HSE06 gives zirconium incorporated on the hafnium sublattice next to tantalum incorporated on the hafnium sublattice in ferroelectric orthorhombic hafnia (charge -1, spin 1, about C1 symmetry, nucleus: Hf with 7 O at 2.05 to 2.22 Å, 3.46 Å from the atom with the most spin) (remark: hardly checked against measurements for such a metal; the electron may be partly the host's own; the isotropic part lacks core polarization) a principal ¹⁷⁷Hf hyperfine value (smallest in size) of 8.67 MHz, a principal ¹⁷⁷Hf hyperfine value (middle in size) of 9.40 MHz and a principal ¹⁷⁷Hf hyperfine value (largest in size) of 9.71 MHz.